First-principles data

Calculations on Ag1 Au2 K2 (No. 64) with r²SCAN+rVV10 yield a rigidity modulus of 17 GPa and a modulus of elasticity in tension of 44 GPa.

Calculations on Bi6 O12 Ru1 (No. 2) with r2SCAN yield a rigidity modulus of 25 GPa and a modulus of elasticity in tension of 69 GPa.

Calculations on rock-salt MnS with r2SCAN yield a rigidity modulus of 48 GPa and a modulus of elasticity in tension of 120 GPa.

Calculations on P1 S2 Tb3 (No. 71) with r2SCAN yield a rigidity modulus of 60 GPa and a modulus of elasticity in tension of 149 GPa.

Calculations on B1 Fe6 Si2 (No. 189) with r2SCAN yield a rigidity modulus of 105 GPa and a modulus of elasticity in tension of 270 GPa.

With r2SCAN, we obtain for C1 Nb2 Si1 (No. 194) a rigidity modulus of 118 GPa and a modulus of elasticity in tension of 299 GPa.

Calculations on Cu5 Hg1 Se4 Sn2 Te4 (No. 3) with r2SCAN yield a rigidity modulus of 21 GPa and a modulus of elasticity in tension of 55 GPa.

With r²SCAN+U, we obtain for Cu7 Na14 O28 Sn2 Ti5 (No. 12) a rigidity modulus of 66 GPa and a modulus of elasticity in tension of 165 GPa.

Calculations on Cu2 Ge2 O7 Pb1 (No. 63) with r²SCAN+U yield a rigidity modulus of 34 GPa and a modulus of elasticity in tension of 85 GPa.

With r2SCAN, we obtain for C1 N4 Y5 (No. 139) a rigidity modulus of 108 GPa and a modulus of elasticity in tension of 264 GPa.

Calculations on As1 Ga2 Sb1 (No. 33) with r²SCAN+rVV10 yield a rigidity modulus of 40 GPa and a modulus of elasticity in tension of 100 GPa.

With r²SCAN+rVV10, we obtain for Nb3 Sb2 Ti3 (No. 155) a rigidity modulus of 50 GPa and a modulus of elasticity in tension of 136 GPa.

With r²SCAN+U+rVV10, we obtain for WOCl2 (Immm) a rigidity modulus of 32 GPa and a modulus of elasticity in tension of 80 GPa.

With r2SCAN, we obtain for Cu4Si2SeS5 (Cm) a rigidity modulus of 38 GPa and a modulus of elasticity in tension of 99 GPa.

With PBEsol, we obtain for Mo1 Re2 Ti1 (No. 225) a rigidity modulus of 143 GPa and a modulus of elasticity in tension of 369 GPa.

Calculations on Cu3 Ge1 Nb1 O11 Ta2 (No. 15) with r²SCAN+U yield a rigidity modulus of 96 GPa and a modulus of elasticity in tension of 253 GPa.

With r²SCAN+rVV10, we obtain for In1 Sb1 Se1 (No. 10) a rigidity modulus of 18 GPa and a modulus of elasticity in tension of 44 GPa.

With r²SCAN+rVV10, we obtain for In1 S1 (No. 164) a rigidity modulus of 17 GPa and a modulus of elasticity in tension of 43 GPa.

With r2SCAN, we obtain for B2 Fe5 Ir1 (No. 38) a rigidity modulus of 118 GPa and a modulus of elasticity in tension of 300 GPa.

Calculations on stibiotantalite (TaSbO4) with r2SCAN yield a rigidity modulus of 57 GPa and a modulus of elasticity in tension of 138 GPa.

Calculations on K3 O1 (No. 193) with r²SCAN+rVV10 yield a rigidity modulus of 2 GPa and a modulus of elasticity in tension of 5 GPa.

With r²SCAN+U, we obtain for columbite-type ZnV2O6 a rigidity modulus of 62 GPa and a modulus of elasticity in tension of 166 GPa.

Calculations on Ga1 Sb1 Te1 (No. 166) with r²SCAN+rVV10 yield a rigidity modulus of 14 GPa and a modulus of elasticity in tension of 35 GPa.

With r²SCAN+D4, we obtain for Br1 F1 N1 Y2 (No. 164) a rigidity modulus of 32 GPa and a modulus of elasticity in tension of 80 GPa.